amorphous InGaZnO4 of low density (5.53 g/cm³), O atom (bonded to 2 Ga and 1 Zn; 3.51 Å from the defect) at an O vacancy (charge 0; the missing O was bonded to 2 Ga and 2 Zn; nearest metals Ga at 1.2 Å, Zn at 1.8 Å, Zn at 1.9 Å, Ga at 2.6 Å and Ga at 2.9 Å) by r²SCAN (remark: such values missed their lab check; a learned potential made the glass) => C_Q(¹⁷O) 4.90 MHz, η (EFG) 0.56
alpha-cristobalite SiO2 (101) surface, single silanol coverage 4.9 /nm², reaction O-Hf(NEtMe)3* + NH2 → O-Hf(NEtMe)2(NMeCHMe)* + NH3 (hydrogen abstraction by a radical; following O-H* + Hf(NEtMe)4 → O-Hf(NEtMe)3* + HNEtMe; the grafted Hf is bonded to one O and one OH of the surface), 1.63 nm² simulation cell by r²SCAN+rVV10 (remark: not checked against measurements) => E_ads before reaction (negative = bound) -0.12 eV, net reaction energy including product desorption, from separated reactants to separated products -0.89 eV, energy of the adsorbed products relative to the separated reactants, before desorption -1.04 eV, desorption energy of the gaseous product 0.14 eV